{"compound": "amorphous In-Ga oxide (In:Ga = 1:5)", "system": "Ga atom (neighbours O at 1.89, 1.90, 1.94, 2.03, 2.14 and 2.35 Å; nearest metal Ga at 2.84 Å; 2.49 Å from the defect) at interstitial H (charge +1; as a hydroxyl; nearest metals Ga at 2.3 Å, Ga at 2.5 Å, Ga at 2.5 Å, Ga at 2.7 Å and Ga at 3.2 Å)", "method": "HSE06 ΔSCF on r2SCAN geometries", "remark": "not checked against measurements; a learned potential made the glass; without the cell's charged background, about 0.2 eV higher per unit of positive charge", "Ga 2p core-level shift (CLS) from the mean Ga binding energy in the pristine film [eV]": 0.25}
{"compound": "glassy Ga₂O₃", "system": "O atom (bonded to 3 Ga at 1.84 to 1.96 Å), sample 7, generated by quenching, no defect introduced", "method": "HSE06 on r2SCAN geometries", "remark": "such values missed their lab check; a learned potential made the glass", "¹⁷O C_Q [MHz]": 6.28}
{"compound": "gaseous CH2Br", "system": "name: bromomethyl radical", "method": "binary-encounter-Bethe (BEB) theory on G0W0 levels//ωB97X-D3(BJ)", "remark": "this method missed its lab check", "maximum total EI cross section [Å²]": 7.15}
{"compound": "SiBCN glass (H atomic fraction 8%, model stoichiometry Si₂₈B₂₄N₅₄C₈H₁₀)", "system": "reaction Si-N + HBr → Si-Br + H-N of one molecule with one Si-N bond, for a single 1.78 Å bond selected for its low transition-state energy, attacked Si coordinated by 3 N and 1 C, leaving N by 3 Si at 107° and 119° to that bond", "method": "r2SCAN+rVV10", "remark": "this method missed its lab check on reaction energies; the glass is a bond-switching model; other bonds change too; this glass's gap and easiest reactions may be those of defects; the molecule splits at another bond first; the attacked bond doesn't fully break", "ΔrG at 25 °C and gas partial pressures of 1 bar each [eV]": -0.04, "ΔrG at 400 °C and gas partial pressures of 1 bar each [eV]": 0.55, "ΔrG at 900 °C and gas partial pressures of 1 bar each [eV]": 1.30}